Simulation summary

When Cd4 Hg7 [P-6m2] is calculated with r2SCAN+rVV10, the density is 11.93 g/cm³, the energy above competing phases is 18 meV/atom, the cohesive energy is 0.95 eV/atom and the states at Fermi level is 0.27 per eV per atom.